Relaxed structures from a DFT study of interstitial C near the interface of nitrided SiO2 on the polar faces of 4H-SiC

They can include metastable forms and reference structures, such as a clean host or a free molecule. Learned potentials proposed many of the starting structures, and made any amorphous part.

A periodic cell (C84H3N13O62Si122, charge -2), relaxed in r2SCAN:
284
Lattice="11.0972 0 0 -0.4268 11.089 0 -0.4669 -0.38 26.8402" pbc="T T T"
C 8.004 0.722 0.546
C 2.042 2.078 0.718
C 3.293 7.3 0.698
C 0.212 7.966 0.688
C 10.146 2.955 0.803
C 6.35 6.53 0.754
N 5.021 1.395 0.923
C 1.23 5.075 0.865
N 8.39 8.802 0.882
N 5.42 9.583 0.861
N 2.464 10.267 0.939
N 10.558 10.988 0.897
N 7.111 3.626 0.971
N 4.21 4.302 0.971
N 9.264 5.839 1.001
Si 9.745 1.152 1.317
Si 5.039 7.868 1.279
Si 2.005 8.568 1.333
Si 10.059 9.306 1.307
Si 7.119 10.024 1.257
Si 1.592 0.341 1.367
Si 6.697 1.921 1.358
Si 3.774 2.606 1.369
Si 0.78 3.35 1.434
Si 8.793 4.152 1.439
Si 5.858 4.793 1.444
Si 2.958 5.529 1.435
Si 8.063 7.091 1.403
Si 4.154 10.775 1.365
Si -0.144 6.265 1.47
C 1.594 0.396 3.247
C 9.701 1.151 3.213
C 6.728 1.875 3.241
C 5.01 7.787 3.189
C 2.006 8.513 3.224
C 10.141 9.256 3.211
C 7.148 10.046 3.179
C 4.16 10.75 3.243
C 3.729 2.608 3.257
C 0.763 3.351 3.294
C 8.85 4.104 3.299
C 5.874 4.843 3.303
C 2.899 5.577 3.294
C -0.103 6.302 3.315
C 7.998 7.071 3.272
Si 6.296 0.157 3.878
Si 3.303 0.886 3.895
Si 0.317 1.623 3.894
Si 8.427 2.37 3.898
Si 5.441 3.105 3.906
Si 2.469 3.843 3.923
Si 10.566 4.577 3.933
Si 7.577 5.343 3.929
Si 4.599 6.077 3.91
Si 1.607 6.801 3.912
Si 9.708 7.553 3.911
Si 6.718 8.312 3.858
Si 3.728 9.022 3.861
Si 0.739 9.758 3.879
Si 8.855 10.507 3.853
C 6.301 0.155 5.766
C 3.309 0.888 5.777
C 0.319 1.627 5.777
C 8.435 2.369 5.783
C 5.446 3.107 5.786
C 2.463 3.847 5.797
C 10.571 4.583 5.805
C 7.584 5.336 5.802
C 4.598 6.075 5.788
C 1.607 6.805 5.79
C 9.713 7.551 5.79
C 6.72 8.296 5.755
C 3.734 9.019 5.755
C 0.748 9.759 5.766
C 8.859 10.502 5.751
Si 1.601 0.395 6.411
Si 9.713 1.133 6.414
Si 6.728 1.878 6.417
Si 3.738 2.611 6.422
Si 0.754 3.349 6.431
Si 8.861 4.096 6.428
Si 5.875 4.838 6.424
Si 2.89 5.575 6.425
Si -0.103 6.316 6.426
Si 8.003 7.064 6.423
Si 5.019 7.799 6.408
Si 2.029 8.53 6.413
Si 10.139 9.277 6.412
Si 7.152 10.014 6.402
Si 4.167 10.746 6.402
C 1.604 0.398 8.281
C 9.717 1.133 8.289
C 6.731 1.885 8.29
C 3.739 2.613 8.29
C 0.755 3.35 8.302
C 8.865 4.099 8.297
C 5.879 4.836 8.295
C 2.891 5.571 8.293
C -0.102 6.317 8.295
C 8.008 7.059 8.303
C 5.022 7.793 8.281
C 2.031 8.532 8.286
C 10.143 9.278 8.288
C 7.155 10.009 8.279
C 4.173 10.748 8.277
Si -0.092 -0.092 8.949
Si 8.005 0.646 8.93
Si 5.022 1.388 8.928
Si 2.035 2.112 8.949
Si 10.139 2.861 8.938
Si 7.164 3.611 8.947
Si 4.174 4.336 8.934
Si 1.179 5.085 8.941
Si 6.297 6.563 8.941
Si 3.316 7.299 8.932
Si 0.32 8.042 8.941
Si 8.44 8.788 8.938
Si 5.446 9.511 8.931
Si 2.462 10.262 8.925
Si 9.296 5.821 8.951
C -0.086 -0.092 10.835
C 8.002 0.646 10.797
C 5.025 1.395 10.803
C 2.039 2.107 10.828
C 10.136 2.859 10.804
C 7.178 3.621 10.832
C 4.187 4.332 10.805
C 1.179 5.082 10.807
C 9.305 5.824 10.839
C 6.3 6.561 10.826
C 3.314 7.291 10.805
C 0.316 8.047 10.821
C 8.443 8.793 10.819
C 5.443 9.499 10.815
C 2.466 10.267 10.784
Si 6.734 1.892 11.434
Si 0.745 3.336 11.444
Si 2.897 5.552 11.432
Si 8.016 7.064 11.44
Si 2.034 8.549 11.418
Si 7.145 10.016 11.439
Si 4.168 10.755 11.418
Si 1.616 0.389 11.527
Si 9.724 1.138 11.462
Si 3.738 2.621 11.464
Si 8.899 4.096 11.495
Si 5.882 4.835 11.473
Si -0.077 6.32 11.496
Si 5.005 7.769 11.484
Si 10.149 9.289 11.487
C 2.042 8.555 13.242
C 9.695 1.129 13.294
C 6.73 1.91 13.295
C 0.734 3.32 13.25
C 2.908 5.511 13.27
C 8.015 7.07 13.295
C 7.128 10.013 13.312
C 4.181 10.764 13.276
C 1.637 0.352 13.422
C 3.741 2.626 13.354
C 8.921 4.106 13.429
C 5.896 4.849 13.366
C -0.06 6.347 13.393
C 4.989 7.752 13.404
C 10.129 9.301 13.401
Si 6.282 0.177 13.897
Si 8.461 2.359 13.935
Si 2.371 3.824 13.921
Si 7.615 5.355 13.92
Si 6.712 8.286 13.946
Si 3.723 9.057 13.896
Si 8.818 10.546 13.945
Si 3.336 0.889 13.953
Si 5.461 3.134 13.978
Si -0.378 4.579 14.036
Si 1.75 6.82 13.962
Si 9.707 7.564 13.961
Si 0.775 9.703 14.046
Si 4.532 6.001 14.063
Si 0.316 1.613 14.195
H 6.731 8.305 15.423
O 7.697 5.53 15.547
N 2.31 6.907 15.51
O 3.584 9.282 15.511
N 6.304 0.382 15.644
O 3.628 0.992 15.579
O 8.389 2.166 15.575
O 8.537 10.684 15.588
C 1.744 4.137 15.688
O 4.662 5.61 15.685
N 9.513 7.633 15.695
N 5.413 3.06 15.754
C 0.469 4.582 15.801
N 0.824 9.263 15.771
Si 7.92 0.718 16.163
Si 5.054 1.414 16.245
Si 2.369 8.396 16.181
Si 8.589 6.45 16.534
H 2.378 4.214 16.557
Si 5.04 4.433 16.736
Si -0.381 8.429 16.657
Si 0.051 5.53 17.329
O 9.509 5.443 17.428
O 0.323 7.146 17.375
O 7.631 7.226 17.573
O 7.859 0.791 17.753
O 3.939 3.838 17.85
O 6.065 5.117 17.815
O 2.745 8.412 17.76
O 4.857 1.407 17.867
O 10.143 9.222 17.968
Si 6.616 6.444 18.546
Si 3.904 2.447 18.683
O 2.389 1.872 18.804
O 0.776 5.183 18.784
O 0.025 0.55 18.878
O 5.497 7.548 18.909
Si 7.57 0.179 19.2
Si 2.341 8.787 19.245
Si 9.976 10.205 19.215
O 1.782 10.304 19.194
O 5.847 10.282 19.29
Si 1.549 0.666 19.441
O 8.418 10.355 19.547
Si 5.267 8.852 19.832
O 7.403 5.975 19.879
O 1.319 7.681 19.879
Si 0.558 6.242 20.014
O 7.503 1.499 20.143
O 3.687 8.905 20.148
O 4.449 2.568 20.204
O 10.032 6.299 20.211
O 8.806 3.859 20.669
Si 8.706 5.5 20.689
O -0.477 9.739 20.675
O 1.396 0.817 21.073
Si 7.876 2.643 21.223
O 6.026 8.54 21.221
O 1.131 5.639 21.415
Si 5.053 2.52 21.688
O 6.468 3.313 21.707
Si 0.176 10.691 21.823
O 7.641 10.431 22.12
O 5.426 1.02 22.203
O 8.494 5.914 22.236
O 8.601 1.889 22.479
Si 6.63 9.237 22.518
O 3.974 3.1 22.739
O 10.528 0.16 22.778
O 1.232 9.948 22.813
Si 8.956 0.384 22.975
Si 1.259 5.773 23.002
O 7.426 8.124 23.33
O 2.333 6.899 23.445
O 5.452 9.845 23.443
Si 7.711 6.553 23.461
Si 5.3 0.245 23.616
O 1.806 4.362 23.552
O 6.339 5.716 23.658
O -0.12 6.146 23.746
O 3.736 0.178 23.929
Si 3.172 3.655 24.017
Si 2.012 10.356 24.174
O 8.577 0.05 24.536
O 4.559 7.332 24.71
O 6.115 0.969 24.837
O 4.169 4.687 24.765
Si 5.261 5.872 24.834
O 8.598 6.504 24.798
Si 2.957 7.512 24.793
O 2.503 9.034 24.939
O 1.496 0.138 25.145
O 2.657 2.523 25.053
Si 10.1 6.066 25.102
O -0.042 2.177 25.212
O 8.287 2.398 25.353
Si 7.6 0.907 25.522
O 9.999 4.484 25.474
Si 1.43 1.663 25.689
Si 9.751 2.929 25.832
O 2.509 6.688 26.126
O -0.319 7.173 26.114
O 6.111 5.863 26.201
H 0.81 4.702 26.615

A periodic cell (C84H3N13O62Si122), relaxed in HSE06:
284
Lattice="11.0972 0 0 -0.4268 11.089 0 -0.4669 -0.38 26.8402" pbc="T T T"
C 7.975 0.711 0.564
C 2.019 2.082 0.738
C 3.277 7.314 0.73
C 0.191 7.963 0.716
C 10.114 2.955 0.82
C 6.331 6.536 0.779
C 1.193 5.08 0.895
N 8.354 8.804 0.924
N 5.384 9.585 0.902
N 10.524 10.988 0.928
N 4.985 1.397 0.956
N 7.076 3.627 0.996
N 4.172 4.305 1.009
N 9.229 5.845 1.043
N 2.426 10.268 0.974
Si 9.71 1.152 1.335
Si 5.012 7.873 1.318
Si 10.026 9.306 1.327
Si 7.083 10.025 1.285
Si 1.556 0.345 1.385
Si 6.662 1.921 1.369
Si 3.74 2.609 1.397
Si 8.03 7.096 1.442
Si 1.971 8.57 1.366
Si 4.115 10.778 1.391
Si 0.747 3.35 1.451
Si 8.757 4.155 1.454
Si 5.822 4.797 1.461
Si 2.924 5.537 1.456
Si -0.182 6.269 1.5
C 9.654 1.156 3.236
C 4.966 7.793 3.225
C 10.097 9.26 3.238
C 7.1 10.05 3.208
C 1.546 0.403 3.273
C 6.681 1.878 3.261
C 3.681 2.614 3.287
C 0.716 3.355 3.317
C 8.803 4.107 3.321
C 5.827 4.85 3.326
C 2.85 5.585 3.321
C -0.15 6.307 3.348
C 7.953 7.078 3.311
C 1.96 8.52 3.258
C 4.109 10.756 3.273
Si 6.244 0.162 3.892
Si 3.252 0.892 3.913
Si 0.267 1.628 3.909
Si 8.376 2.374 3.908
Si 5.392 3.11 3.917
Si 2.419 3.851 3.938
Si 10.516 4.581 3.947
Si 7.528 5.347 3.943
Si 4.549 6.083 3.927
Si 1.558 6.809 3.933
Si 9.662 7.559 3.932
Si 6.669 8.319 3.88
Si 3.678 9.028 3.881
Si 0.691 9.766 3.897
Si 8.807 10.511 3.867
C 6.231 0.161 5.787
C 3.244 0.898 5.804
C 0.257 1.635 5.801
C 8.369 2.375 5.799
C 5.379 3.115 5.805
C 2.399 3.858 5.821
C 10.507 4.591 5.826
C 7.517 5.343 5.821
C 4.53 6.085 5.811
C 1.544 6.816 5.818
C 9.651 7.559 5.816
C 6.653 8.305 5.78
C 3.668 9.028 5.781
C 0.686 9.769 5.794
C 8.795 10.509 5.772
Si 1.537 0.405 6.425
Si 9.646 1.141 6.415
Si 6.659 1.883 6.415
Si 3.67 2.621 6.433
Si 0.69 3.359 6.437
Si 8.793 4.103 6.427
Si 5.804 4.846 6.424
Si 2.822 5.587 6.438
Si -0.166 6.324 6.435
Si 7.935 7.072 6.423
Si 4.948 7.808 6.419
Si 1.965 8.541 6.429
Si 10.074 9.285 6.419
Si 7.083 10.023 6.406
Si 4.096 10.753 6.414
C 1.53 0.41 8.313
C 9.638 1.144 8.3
C 6.645 1.889 8.295
C 3.654 2.624 8.317
C 0.677 3.365 8.321
C 8.782 4.109 8.304
C 5.787 4.847 8.303
C 2.805 5.586 8.321
C -0.176 6.327 8.317
C 7.925 7.071 8.309
C 4.934 7.805 8.303
C 1.953 8.544 8.32
C 10.066 9.289 8.304
C 7.07 10.022 8.292
C 4.085 10.753 8.305
Si 10.923 -0.08 8.942
Si 7.923 0.657 8.92
Si 4.936 1.392 8.926
Si 10.059 2.874 8.924
Si 7.069 3.618 8.919
Si 4.08 4.352 8.941
Si 9.212 5.837 8.933
Si 6.209 6.575 8.93
Si 0.241 8.055 8.947
Si 8.354 8.803 8.924
Si 5.362 9.521 8.936
Si 1.946 2.129 8.962
Si 1.098 5.093 8.955
Si 3.23 7.308 8.953
Si 2.375 10.268 8.952
C -0.178 -0.073 10.836
C 7.909 0.661 10.802
C 4.923 1.394 10.806
C 10.042 2.878 10.8
C 7.058 3.627 10.796
C 4.068 4.351 10.827
C 9.21 5.844 10.822
C 6.197 6.575 10.818
C 0.225 8.062 10.843
C 8.344 8.814 10.807
C 5.346 9.51 10.832
C 1.927 2.131 10.87
C 1.087 5.094 10.852
C 3.215 7.301 10.851
C 2.364 10.265 10.851
Si 9.62 1.155 11.417
Si 6.627 1.904 11.409
Si 3.65 2.624 11.448
Si 8.768 4.112 11.411
Si 5.772 4.846 11.429
Si 7.913 7.086 11.396
Si 7.049 10.029 11.432
Si 4.079 10.76 11.438
Si 1.519 0.4 11.519
Si 0.626 3.372 11.47
Si 2.796 5.575 11.484
Si -0.179 6.338 11.481
Si 4.917 7.783 11.49
Si 1.931 8.534 11.472
Si 10.042 9.307 11.456
C 7.902 7.095 13.242
C 9.605 1.162 13.274
C 6.618 1.918 13.272
C 3.652 2.622 13.323
C 8.748 4.121 13.287
C 5.771 4.853 13.314
C 7.027 10.035 13.313
C 4.08 10.762 13.315
C 0.582 3.383 13.365
C 2.799 5.542 13.388
C -0.175 6.367 13.389
C 4.896 7.765 13.425
C 1.926 8.523 13.351
C 10.011 9.337 13.361
C 1.52 0.386 13.473
Si 7.47 5.374 13.816
Si 6.194 0.2 13.917
Si 8.33 2.4 13.868
Si 2.329 3.798 13.918
Si 9.578 7.614 13.902
Si 3.63 9.057 13.92
Si 8.705 10.567 13.924
Si 3.264 0.909 13.984
Si 0.184 1.642 13.99
Si 5.365 3.151 13.961
Si 10.4 4.666 13.986
Si 6.629 8.302 13.952
Si 0.617 9.712 14.049
Si 4.496 6.001 14.06
Si 1.576 6.789 14.066
O 7.543 5.527 15.435
H 6.67 8.312 15.428
H 0.103 1.644 15.465
O 8.339 2.236 15.501
O 3.433 9.194 15.549
O 3.595 1.008 15.598
O 10.049 4.955 15.601
N 9.371 7.623 15.615
O 8.487 10.76 15.559
N 6.259 0.448 15.656
N 5.342 3.126 15.723
C 2.008 3.766 15.698
O 4.573 5.689 15.695
N 1.909 6.929 15.812
N 0.581 9.305 15.768
Si 7.882 0.806 16.146
Si 8.924 6.03 16.133
Si 2.102 8.589 16.235
Si 5.014 1.493 16.265
C 1.391 4.405 16.526
Si 5.043 4.509 16.739
Si -0.623 8.396 16.674
Si 1.221 6.065 17.19
O -0.045 7.054 17.438
O 7.929 0.967 17.717
O 6.147 5.167 17.745
O 8.56 6.131 17.679
O 2.245 8.684 17.816
O 4.893 1.506 17.881
O 4.01 3.938 17.897
O 9.929 9.217 17.964
Si 7.146 6.202 18.464
O 6.488 7.693 18.546
O 0.604 0.256 18.678
Si 4.043 2.58 18.779
O 1.601 5.816 18.774
O 2.569 1.963 19.036
Si 7.79 0.388 19.204
Si 10.19 10.243 19.177
O 6.232 10.307 19.225
Si 2.628 8.891 19.358
O 4.191 8.555 19.516
Si 5.789 8.771 19.542
O 9.216 -0.218 19.589
Si 1.872 0.645 19.615
O 2.451 10.457 19.711
O 7.631 5.791 19.941
O 7.576 1.683 20.139
Si 0.898 6.443 20.112
O 4.702 2.772 20.234
O 10.356 6.186 20.158
O 1.604 7.929 20.183
O -0.337 9.692 20.621
Si 8.995 5.486 20.76
O 9.079 3.854 20.869
O 1.315 0.844 21.136
O 6.237 8.448 21.054
Si 8.039 2.688 21.329
O 1.351 5.714 21.479
Si 5.227 2.623 21.748
Si 0.214 10.626 21.847
O 6.66 3.377 21.854
O 7.652 10.423 22.062
O 5.536 1.087 22.168
O 8.695 6.076 22.23
Si 6.651 9.205 22.401
O 8.725 1.817 22.516
O 10.539 -0.034 22.813
O 4.109 3.137 22.787
O 1.303 9.923 22.821
Si 8.989 0.293 22.99
Si 1.391 5.8 23.077
O 5.384 9.809 23.198
O 7.41 8.153 23.316
Si 5.335 0.226 23.517
Si 7.81 6.612 23.45
O 2.407 6.965 23.515
O 1.944 4.387 23.585
O 6.469 5.731 23.689
O 3.77 0.226 23.821
O -0.011 6.098 23.808
Si 3.289 3.666 24.068
Si 2.083 10.387 24.164
O 8.586 -0.035 24.541
O 4.649 7.342 24.734
O 6.147 0.84 24.798
O 4.29 4.694 24.815
O 8.697 6.605 24.782
Si 3.058 7.573 24.845
Si 5.369 5.892 24.852
O 2.639 9.11 24.963
O 1.564 0.177 25.128
O 2.715 2.549 25.095
Si 10.152 6.062 25.125
O -0.012 2.212 25.238
O 8.306 2.325 25.351
Si 7.612 0.839 25.515
O 9.939 4.486 25.492
Si 1.465 1.691 25.696
Si 9.745 2.918 25.84
O 6.168 5.906 26.249
O 2.567 6.757 26.162
O -0.288 7.149 26.17
H 0.766 4.704 26.646

A periodic cell (C84H3N13O62Si122, charge -1, net moment 1 μB), relaxed in HSE06:
284
Lattice="11.0972 0 0 -0.4268 11.089 0 -0.4669 -0.38 26.8402" pbc="T T T"
C 8.005 0.721 0.561
C 2.046 2.081 0.733
C 3.294 7.304 0.706
C 0.208 7.964 0.694
C 10.146 2.955 0.824
C 6.345 6.534 0.762
N 5.022 1.397 0.948
C 1.228 5.077 0.885
N 8.388 8.805 0.906
N 5.42 9.585 0.887
N 10.558 10.988 0.919
N 7.112 3.627 0.993
N 4.21 4.303 0.995
N 9.261 5.841 1.026
N 2.465 10.268 0.961
Si 9.745 1.151 1.331
Si 5.037 7.871 1.299
Si 2.002 8.568 1.345
Si 10.058 9.306 1.32
Si 7.118 10.026 1.274
Si 1.592 0.343 1.379
Si 6.698 1.922 1.372
Si 3.776 2.608 1.386
Si 0.781 3.351 1.448
Si 2.959 5.533 1.449
Si 8.059 7.093 1.417
Si 4.154 10.777 1.384
Si 8.791 4.154 1.455
Si 5.858 4.796 1.459
Si -0.148 6.266 1.486
C 9.7 1.153 3.228
C 5.008 7.79 3.207
C 2.005 8.515 3.237
C 10.14 9.258 3.225
C 7.147 10.049 3.195
C 1.593 0.399 3.261
C 6.729 1.877 3.256
C 3.729 2.611 3.273
C 0.763 3.353 3.308
C 8.85 4.106 3.315
C 5.874 4.846 3.319
C 2.898 5.581 3.309
C -0.105 6.305 3.331
C 7.995 7.074 3.287
C 4.158 10.753 3.261
Si 6.295 0.16 3.887
Si 3.303 0.889 3.903
Si 0.316 1.625 3.901
Si 8.426 2.372 3.906
Si 5.442 3.107 3.914
Si 2.469 3.847 3.93
Si 10.565 4.579 3.94
Si 7.576 5.346 3.937
Si 4.599 6.08 3.919
Si 1.606 6.804 3.919
Si 9.706 7.556 3.919
Si 6.716 8.316 3.867
Si 3.726 9.024 3.869
Si 0.738 9.76 3.885
Si 8.855 10.509 3.861
C 6.299 0.159 5.777
C 3.307 0.892 5.787
C 0.318 1.63 5.785
C 8.434 2.372 5.793
C 5.446 3.111 5.795
C 2.462 3.851 5.806
C 10.57 4.587 5.814
C 7.583 5.34 5.811
C 4.597 6.079 5.798
C 1.606 6.809 5.799
C 9.71 7.555 5.799
C 6.718 8.301 5.765
C 3.732 9.023 5.765
C 0.746 9.762 5.774
C 8.857 10.505 5.76
Si 1.599 0.398 6.408
Si 9.712 1.136 6.412
Si 6.727 1.881 6.418
Si 3.738 2.615 6.42
Si 0.754 3.353 6.428
Si 8.859 4.1 6.427
Si 5.875 4.842 6.423
Si 2.889 5.58 6.424
Si -0.104 6.32 6.424
Si 8.001 7.068 6.423
Si 5.017 7.803 6.409
Si 2.028 8.535 6.413
Si 10.138 9.28 6.411
Si 7.15 10.018 6.403
Si 4.165 10.749 6.403
C 1.602 0.402 8.283
C 9.716 1.136 8.293
C 6.73 1.889 8.295
C 3.739 2.617 8.292
C 0.754 3.354 8.304
C 8.863 4.104 8.299
C 5.878 4.84 8.298
C 2.889 5.576 8.296
C -0.104 6.322 8.297
C 8.006 7.063 8.306
C 5.021 7.797 8.284
C 2.03 8.538 8.292
C 10.141 9.282 8.291
C 7.152 10.014 8.285
C 4.171 10.751 8.283
Si -0.094 -0.09 8.938
Si 8.004 0.65 8.923
Si 5.022 1.392 8.923
Si 2.036 2.117 8.935
Si 10.135 2.867 8.924
Si 7.162 3.617 8.942
Si 4.174 4.34 8.927
Si 1.177 5.09 8.929
Si 9.293 5.826 8.944
Si 6.295 6.567 8.938
Si 3.316 7.303 8.926
Si 0.318 8.046 8.934
Si 8.437 8.792 8.932
Si 5.444 9.513 8.927
Si 2.459 10.268 8.917
C -0.089 -0.088 10.832
C 8.001 0.651 10.8
C 5.025 1.4 10.8
C 2.039 2.112 10.822
C 10.133 2.864 10.797
C 7.176 3.627 10.83
C 4.187 4.336 10.798
C 1.178 5.089 10.803
C 9.303 5.829 10.836
C 6.297 6.566 10.824
C 3.312 7.297 10.801
C 0.313 8.051 10.817
C 8.44 8.797 10.816
C 5.439 9.502 10.814
C 2.464 10.274 10.788
Si 9.714 1.141 11.425
Si 6.73 1.902 11.426
Si 0.746 3.352 11.397
Si 2.9 5.557 11.416
Si 8.012 7.069 11.429
Si 2.03 8.549 11.405
Si 7.141 10.016 11.43
Si 4.171 10.761 11.41
Si 1.62 0.388 11.491
Si 3.744 2.628 11.45
Si 8.893 4.105 11.483
Si 5.879 4.842 11.466
Si -0.083 6.326 11.486
Si 5.002 7.773 11.48
Si 10.143 9.286 11.475
C 0.734 3.331 13.224
C 2.036 8.564 13.227
C 9.697 1.135 13.288
C 6.73 1.916 13.288
C 3.742 2.632 13.34
C 2.902 5.512 13.252
C 8.01 7.075 13.284
C 7.124 10.019 13.303
C 4.177 10.769 13.269
C 1.63 0.359 13.434
C 8.922 4.113 13.419
C 5.889 4.856 13.359
C -0.061 6.352 13.386
C 4.983 7.757 13.399
C 10.123 9.301 13.39
Si 6.28 0.185 13.89
Si 3.356 0.901 13.948
Si 0.313 1.632 13.911
Si 8.444 2.377 13.929
Si 2.387 3.834 13.902
Si 7.607 5.365 13.908
Si 1.75 6.825 13.943
Si 6.707 8.286 13.938
Si 3.717 9.058 13.891
Si 8.808 10.53 13.936
Si 5.462 3.145 13.975
Si -0.389 4.596 14.023
Si 9.697 7.563 13.956
Si 0.765 9.679 14.039
Si 4.518 6.009 14.067
H 6.735 8.311 15.414
O 7.697 5.529 15.53
N 2.348 6.909 15.473
O 3.565 9.298 15.498
N 6.308 0.393 15.63
O 3.631 1.005 15.568
O 8.416 2.16 15.563
O 8.553 10.704 15.57
N 5.418 3.061 15.744
C 1.741 4.096 15.663
O 4.651 5.591 15.675
N 9.503 7.632 15.684
C 0.469 4.539 15.78
N 0.816 9.246 15.751
Si 7.92 0.72 16.157
Si 5.059 1.423 16.241
Si 2.368 8.39 16.168
H 2.374 4.151 16.536
Si 8.585 6.441 16.523
Si -0.38 8.404 16.648
Si 5.037 4.428 16.736
Si 0.051 5.504 17.322
O 0.344 7.11 17.312
O 9.514 5.425 17.39
O 7.634 7.205 17.566
O 7.859 0.782 17.74
O 2.728 8.413 17.742
O 3.933 3.824 17.836
O 6.059 5.114 17.804
O 4.862 1.41 17.855
O 10.173 9.188 17.968
Si 6.623 6.428 18.548
Si 3.905 2.438 18.683
O 0.048 0.522 18.836
O 2.396 1.849 18.783
O 0.766 5.17 18.775
O 5.517 7.539 18.91
Si 7.584 0.165 19.193
Si 2.344 8.77 19.238
Si 9.996 10.187 19.206
O 1.795 10.289 19.207
O 5.865 10.267 19.279
Si 1.557 0.65 19.435
O 8.438 10.342 19.512
O 1.316 7.659 19.848
Si 5.279 8.842 19.83
O 7.414 5.945 19.866
Si 0.556 6.225 20.017
O 7.527 1.483 20.131
O 3.696 8.88 20.123
O 4.439 2.555 20.203
O 10.032 6.272 20.205
O 8.809 3.844 20.679
Si 8.706 5.481 20.698
O -0.466 9.746 20.669
O 1.381 0.826 21.055
Si 7.876 2.627 21.221
O 6.023 8.544 21.223
O 1.129 5.646 21.421
Si 5.048 2.513 21.689
O 6.464 3.297 21.681
Si 0.175 10.704 21.822
O 7.655 10.417 22.119
O 5.42 1.021 22.214
O 8.487 5.914 22.233
O 8.585 1.877 22.482
Si 6.635 9.233 22.521
O 3.979 3.103 22.738
O 10.524 0.167 22.769
O 1.237 9.979 22.812
Si 8.954 0.377 22.979
Si 1.259 5.766 23.011
O 7.424 8.116 23.326
O 5.464 9.85 23.442
O 1.816 4.353 23.537
Si 7.714 6.55 23.468
O 2.322 6.894 23.461
Si 5.307 0.244 23.626
O 6.348 5.713 23.681
O -0.115 6.125 23.767
O 3.748 0.17 23.947
Si 3.178 3.656 24.016
Si 2.013 10.364 24.18
O 8.577 0.047 24.538
O 4.552 7.331 24.699
O 6.125 0.962 24.846
O 4.17 4.689 24.765
Si 5.257 5.876 24.841
O 8.609 6.509 24.797
Si 2.954 7.514 24.8
O 2.486 9.032 24.935
O 2.659 2.532 25.059
Si 10.102 6.062 25.118
O 1.504 0.149 25.155
O -0.034 2.19 25.236
O 8.299 2.388 25.372
Si 7.607 0.902 25.53
O 9.991 4.488 25.506
Si 1.438 1.672 25.7
Si 9.755 2.93 25.853
O 2.528 6.706 26.148
O -0.325 7.166 26.14
O 6.083 5.879 26.221
H 0.803 4.704 26.636
